Q: What does r2SCAN give for W substituting for Cu at the Σ5 (310)[001] symmetric tilt grain boundary in θ-CuAl2 (with 1.1 solute atoms per square nanometre) (remark: may include another fault beside the boundary)?
A: The shortest W-Al distance is 2.51 Å, the shortest W-Cu distance is 2.77 Å and the expansion normal to the boundary, relative to the clean one is -0.02 Å.